{"compound": "C15H14FNO2", "space_group": "C2, No. 5", "method": "r²SCAN+rVV10", "mean atomic volume [Å³/atom]": 9.1}
{"compound": "Ga5In2Zn4", "space_group": "C2/m, No. 12", "method": "DFT-r2SCAN", "mean atomic volume [Å³/atom]": 19.0}
{"compound": "Ir2NbTaCa", "space_group": "I-4m2, No. 119", "method": "DFT-r2SCAN", "mean atomic volume [Å³/atom]": 20.6}
{"compound": "CoTa3B7", "space_group": "Cmcm, No. 63", "method": "DFT-r2SCAN", "mean atomic volume [Å³/atom]": 8.9}
{"compound": "AmCs6S4", "space_group": "P63mc, No. 186", "method": "r²SCAN+rVV10", "mean atomic volume [Å³/atom]": 39.8}
{"compound": "Bi2Sn3", "space_group": "Immm, No. 71", "method": "r²SCAN+rVV10", "mean atomic volume [Å³/atom]": 29.5}
{"compound": "Hf5Si3", "space_group": "I4/mcm, No. 140", "method": "DFT-r2SCAN", "mean atomic volume [Å³/atom]": 18.2}
{"compound": "Sn3InMg5", "space_group": "P63/mcm, No. 193", "method": "DFT-r2SCAN", "mean atomic volume [Å³/atom]": 23.2}
{"compound": "ZnAu4Sc2Y", "space_group": "R-3m, No. 166", "method": "DFT-r2SCAN", "mean atomic volume [Å³/atom]": 19.6}
{"compound": "Ra2LaTaO6", "space_group": "C2/m", "method": "DFT-r2SCAN", "mean atomic volume [Å³/atom]": 16.8}
{"compound": "NaLiMoO4", "space_group": "Cmcm", "method": "DFT-r2SCAN", "mean atomic volume [Å³/atom]": 13.4}
{"compound": "LuTeAt", "space_group": "Pmmn, No. 59", "method": "r²SCAN+rVV10", "mean atomic volume [Å³/atom]": 37.5}